Calculations on $\mathrm{Ta_{Si}}$ in 4H-SiC [P6$_{3}$mc, no. 186] (4H polytype, charge 0, spin 1/2, on the quasi-cubic site of Si, about C1 symmetry, nucleus: C with 3 Si at 1.87 to 1.88 Å and 1 Ta at 2.12 Å, 2.12 Å from the atom with the most spin) with HSE (remark: not fully relaxed) yield a principal ¹³C hyperfine coupling constant of smallest magnitude of -13.3 MHz, a principal ¹³C hyperfine coupling constant of intermediate magnitude of -16.5 MHz, a principal ¹³C hyperfine coupling constant of largest magnitude of -17.8 MHz and a core polarisation term of the ¹³C isotropic HFCC of 1.02 MHz.